Compound, Symmetry, Case, Functional, Remark, Result
HfNbF6, Fm-3m, -, vdW-DF3-opt2, "doubtful: a missing or small moment may come from starting with too little spin, or none", density of states N(E) averaged over approximately E_F ± 0.2 eV 1.296 states/eV per atom
cubic Cd4GeO8Si, "F-43m, #216", -, GGA-PBEsol, -, incompressibility 162 GPa
monoclinic PoSe8Te3, "C2, #5", -, PET-MAD-S 1.6+D3(BJ) (machine-learned potential), -, E_f 0.0 eV per atom
orthorhombic AlAs2B2Sb, "Imm2, #44", -, PET-OMAD-S (machine-learned potential), -, E_f 0.1 eV per atom
Rb2CsTcO4, I-4, -, MACE-MPA-0 (machine-learned potential), -, lowest zone-center optical phonon frequency (negative if imaginary) 47.95 cm⁻¹
trigonal magnesium zinc molybdenum nitride MgZnMo2N4, "P-3m1, #164", -, EV93, -, calculated minimum vertical band gap 1.824 eV
hexagonal intermetallic MnFe3, "P6_3/mmc, #194", -, HSE06, -, lowest zone-center optical phonon frequency (negative if imaginary) 111.5 cm⁻¹
InGa3SbAs3, Pm, -, PET-OMat-S (machine-learned potential), -, lowest zone-center optical phonon frequency (negative if imaginary) 28.62 cm⁻¹
InAu2Sb, Pm, +1.5% uniaxial strain along [010], MACE-MPA-0 (machine-learned potential), without LO-TO splitting, top zone-centre optical mode 124 cm⁻¹
orthorhombic Bi2OSe2, "Cmc2_1, #36", -, GGA-PBEsol, -, orientationally averaged effective hole mass (harmonic average) 0.623 m_e; Voigt–Reuss–Hill shear modulus 21.33 GPa; aggregate Young's modulus Y (VRH) 55.35 GPa; Poisson's ratio (Voigt–Reuss–Hill average) 0.297; longitudinal sound speed in the polycrystalline material 3.001 km/s; transverse wave speed c_T in a polycrystalline solid 1.612 km/s
rhombohedral C2Cs2MgO6, "R-3m, #166", -, GGA-PBEsol, doubtful: it relaxed to a cell whose proportions differ from the given one's by over 8%, calculated energy band gap 3.9 eV
B5Al2P4As3, R3m, -, GGA-PBEsol, -, θ_D from the mean sound velocity 547.3 K
triclinic HgMg3S2Se4Zn2, "P1, #1", -, HSE06, -, E_f -1.1 eV per atom
orthorhombic AsInO4, "Cmmm, #65", -, r²SCAN, -, electron effective mass m* 0.20 m_e
tetragonal OSb2Sr4, "I4mm, #107", under biaxial strain of -1.2% in the (001) plane, DD-RSH-CAM, -, calculated minimum vertical band gap 1.903 eV
rhombohedral tin lead sulfide SnPb3S8, "R-3, #148", -, LC-ωPBE, -, calculated energy band gap 5.0 eV
rhombohedral Rb4SSe, "R-3m, #166", -, r²SCAN-L, -, electron effective mass m* 0.35 m_e
HfNi5, Cmmm, -, r²SCAN, -, E_f -0.2 eV per atom
monoclinic BiBrCaS2, "C2/m, #12", -, r²SCAN, -, distance from bromine to the closest atom in its first coordination shell 2.868 Å; longest Br–neighbour distance in the first coordination sphere 2.868 Å
monoclinic copper mercury indium selenide Cu2HgIn2Se5, "Cm, #8", -, MACE-MPA-0+D3(BJ) (machine-learned potential), -, incompressibility 56 GPa
trigonal S5Se5Sn2Ti3, "P3m1, #156", -, LDA, -, calculated energy band gap 0.0 eV
tetragonal intermetallic ZnTiGa2, "P4/mmm, #123", cell parameters taken from MgTiGa2, PET-MAD-S 1.6 (machine-learned potential), -, lowest zone-center optical phonon frequency (negative if imaginary) 114.7 cm⁻¹
tetragonal AgAlS4Si, "I-4, #82", -, GGA-PBEsol, -, C13 36.01 GPa; C33 62.56 GPa; C44 32.92 GPa; Poisson's ratio (Voigt–Reuss–Hill average) 0.266; longitudinal sound speed in the polycrystalline material 4.703 km/s; transverse wave speed c_T in a polycrystalline solid 2.654 km/s
tetragonal intermetallic Y2Al, "I4/mcm, #140", -, LDA, doubtful: it includes the strain energy of another functional's geometry, E_f -0.2 eV per atom